Calculated properties

Calculations on orthorhombic PbSi$_{5}$ [Fmm2, No. 42] with r²SCAN yield a maximum first-shell bond length around silicon of 2.611 angstrom.

Calculations on orthorhombic TiCoRhSi [Cmmm, No. 65] (at p = 2.5 GPa) with r²SCAN yield a maximum first-shell bond length around silicon of 2.883 angstrom and a (V − V$_{0}$)/V$_{0}$ of -1.054 %.

Calculations on VNiSi [Pnma] with r²SCAN yield a maximum first-shell bond length around silicon of 2.548 angstrom.

Calculations on orthorhombic Pt$_{6}$GeSi$_{2}$ [Fmmm, No. 69] ((001) in-plane biaxial strain of +0.8%) with r²SCAN yield a maximum first-shell bond length around silicon of 2.496 angstrom and an out-of-plane strain normal to (001) of -0.484 %.

With HSE, we obtain for Zn$_{2}$SiO$_{4}$-V [Imma, No. 74] a maximum first-shell bond length around silicon of 1.697 angstrom.

Calculations on orthorhombic ordered SrSn$_{0.75}$Si$_{0.25}$ [Pmm2, No. 25] (-1.5% [001] uniaxial strain) with r²SCAN yield a maximum first-shell bond length around silicon of 2.779 angstrom and an avg. transverse strain ε$_{T}$ of 0.309 %.

With r²SCAN, we obtain for monoclinic ordered NiSi$_{0.25}$Ge$_{0.75}$ [Pm, No. 6] ((010) in-plane biaxial strain of +3%) a maximum first-shell bond length around silicon of 2.451 angstrom and an out-of-plane strain normal to (010) of -4.296 %.

With HSE, we obtain for orthorhombic ordered Sn$_{0.3}$Ge$_{0.4}$Si$_{0.3}$ [Imm2, No. 44] ((001) in-plane biaxial strain of +1.5%) a maximum first-shell bond length around silicon of 2.595 angstrom and an out-of-plane strain normal to (001) of -1.131 %.